SevenNet-l3i5+D3(BJ) (machine-learned potential) gives trigonal BiMgNaI6 (P312, trigonal) an E_f of -1.11 eV per atom.